We ran transition-state theory on r²SCAN+rVV10 on butylamine adsorbed on pristine TiN(100) (1.16 nm² of surface per supercell) (remark: not checked against measurements) and found that its Arrhenius activation energy of molecular desorption at 250 °C is 1.23 eV, its log10 of the prefactor of molecular desorption in s⁻¹ at 250 °C is 17.9, its common logarithm of k_des in s⁻¹ for the molecularly adsorbed species leaving intact at 150 °C is 3.2, its common logarithm of k_des in s⁻¹ for the molecularly adsorbed species leaving intact at 250 °C is 6.0, its common logarithm of k_des in s⁻¹ for the molecularly adsorbed species leaving intact at 350 °C is 7.9 and its common logarithm of k_des in s⁻¹ for the molecularly adsorbed species leaving intact at 450 °C is 9.3.

We ran rev-vdW-DF2 on N substituting for Se beside an empty Se site in the other Se sublayer of an unsupported 2H-MoSe2 monolayer (remark: not checked against measurements) and found that its complex binding energy (positive = bound) for neutral defects is 0.88 eV.

When a surface W atom (bonded to 10 W, and to Si of the adsorbate; level with the adsorbate-free surface's top heavy atom) beside reacted SiMe2(NMe2)2 (split into C5H15N2Si (on W) and CH3 (on W)) on bare W(110) slab (coverage 0.88 × 10¹⁴ cm⁻²) is calculated with r²SCAN+rVV10 (remark: other products may be lower), the d_min(W–W) is 2.70 Å, the longest W-W bond distance is 3.17 Å and the length of the W-Si bond to the adsorbed species is 2.55 Å.

When a Ge dangling bond back-bonded to three O atoms near the GeO2/Ge(001) interface (3.7 Å into the amorphous GeO2 from interface 2, total charge 0, reaction: Ge-H + H2O → Ge-OH + H2) is calculated with HSE06 (remark: one path at one site in one model; not checked against measurements), the E_rel of the initial state (ref. charge-neutral passivated site alone and free H2O) is -0.41 eV and the energy of the activated complex (ref. charge-neutral passivated site alone and free H2O) is 1.96 eV.

When an inhibitor layer of 1,3-diisopropylimidazol-2-ylidene (bound by IiPr → IiPr*) on bare Cu(111) (1.48 nm² cell, 0.7 molecules per nm²) is calculated with transition-state theory on r²SCAN+rVV10 (remark: this method missed its lab check on layers' densities and losses), the common logarithm of k_des in s⁻¹ for the molecularly adsorbed species leaving intact at 150 °C is -8.6, the common logarithm of k_des in s⁻¹ for the molecularly adsorbed species leaving intact at 250 °C is -3.5, the common logarithm of k_des in s⁻¹ for the molecularly adsorbed species leaving intact at 350 °C is -0.1 and the common logarithm of k_des in s⁻¹ for the molecularly adsorbed species leaving intact at 450 °C is 2.4.

When the reaction C4H12NOSi* + H* → C4H13NOSi at a full inhibitor layer of bis(dimethylamino)dimethylsilane (bound by SiMe2(NMe2)2 + H* → SiC4H12N* + C2H7N; 1.7 per nm²) on a-HfO2 with an OH site density of 6.7 sites/nm² (1.19 nm² of surface per supercell) is calculated with optB88-vdW//r²SCAN+rVV10 (remark: r2SCAN+rVV10 missed its lab check on layers' densities and losses; one patch of a glass that a learned potential made), the E_a is 1.05 eV, the reaction energy to the adsorbed products is 0.99 eV, the reaction energy with products at infinite separation is 2.71 eV and the E_des of the gaseous product is 1.72 eV.

We ran r²SCAN+rVV10 on a gain peak (mostly the Ge-H stretch of GeH bonded to three Ge) in the infrared difference spectrum (after less before, reacting groups only, field normal to the surface, 20 cm-1 line width) of the step SiH3CH3(g) → SiH2CH3* + H* (at two bonded surface atoms (bare Ge and bare Ge)) on Ge(110) with adsorbed H covering the rest of the surface (computational cell 1.4 nm² in area) (remark: the product may have lower forms) and found that its harmonic frequency ω is 2038 cm-1.

We ran r²SCAN+rVV10 on (ethylcyclopentadienyl)(pyrrolyl)ruthenium adsorbed on a full inhibitor layer of acetic acid (bound by AcOH + OH* → C2H3O2* + H2O; 0.7 per nm²) on methylated a-SiO2 representing SiOCH, with surface densities of 2.8 nm⁻² for Si-CH3 and 1.4 nm⁻² for OH (1.45 nm² of surface per supercell) (remark: not checked against measurements; one patch of a glass that a learned potential made; the slab may have a lower form) and found that its adsorption energy of the intact molecule, negative when bound is -0.65 eV.

We ran LDA on P21/c ZrO2 with 6.25% of the cations replaced by Ba, charge-balanced by O vacancies at 3.12% site concentration (film constrained in plane to the (001) net of the polar phase, biaxially strained by 0%, own lowest-energy orientation, alloy modeled by one Zr30Ba2O62 SQS) (remark: not checked against measurements) and found that its theoretical energy gap (counting any defect levels) is 3.71 eV.

When atomic N adsorbed on Si-terminated C49-TiSi2(021) (axes a < c < b) is calculated with rev-vdW-DF2, the nearest surface Si distance from adsorbate N is 1.73 Å and the nearest surface Ti distance from adsorbate N is 2.24 Å.

We ran r2SCAN on an In atom (bonded to 4 O; 3.23 Å from the defect) at an O vacancy holding two H (charge +2; as one H on metal and a hydroxyl; the missing O was bonded to 3 In and 1 Ga; nearest metals In at 2.1 Å, Ga at 2.1 Å, In at 2.4 Å, In at 2.6 Å and In at 3.3 Å) in amorphous In-Ga oxide (In:Ga = 2:1) (remark: not checked against measurements; a learned potential made the glass; without the cell's charged background, about 0.2 eV higher per unit of positive charge; with the core hole its sign may differ) and found that its ΔE_B(In 1s, initial state) with respect to the pristine-film In average is 0.56 eV and its ΔE_B(In 1s, initial state) with respect to the same site in the defect-free cell is 0.27 eV.

When the reaction SiHBr2* → SiBr2* + H* on Si-terminated Mo3Si(110) is calculated with harmonic transition-state theory on r²SCAN+rVV10//rev-vdW-DF2 (remark: the same calculation in rev-vdW-DF2 missed its lab check on barriers), the log10(k_f/s⁻¹) at 200 °C is 9.4, the log10(k_f/s⁻¹) at 300 °C is 10.1, the log10(k_f/s⁻¹) at 400 °C is 10.6 and the log10 of the reverse rate constant in s⁻¹ at 300 °C, per site at unit coverages is 11.4.